Computed values

PBEsol run on CsNO2 [Cm] finished: average volume per atom = 23.8 Å³/atom
PET-MAD-S 1.6 (machine-learned potential) run on Mg5PdGa [P4/mmm] finished: softest optical mode frequency at q = 0 (negative if unstable) = 100.8 cm-1